{"compound": "ZnGeN2 (zinc germanium dinitride)", "space_group": "I-42d, no. 122", "system": "(116) face", "method": "r2SCAN meta-GGA", "remark": "may be polar", "E_surf [J/m²]": 2.37}
{"compound": "Ta3B4", "space_group": "Immm, no. 71", "method": "r2SCAN meta-GGA", "bulk modulus B0 [GPa]": 309}
{"compound": "Ni3GaTe2", "space_group": "P6_3/mmc, no. 194", "method": "r2SCAN meta-GGA", "ρ [g/cm3]": 7.41, "E_compound − E_competing phases [meV atom⁻¹]": -8, "cohesive energy per atom [eV per atom]": 3.86, "DOS(EF) [per eV per atom]": 0.61}
{"compound": "LiCu5Pt6O12", "space_group": "P2/m, no. 10", "method": "r2SCAN meta-GGA", "net spin moment [Bohr magnetons per atom]": 0.03}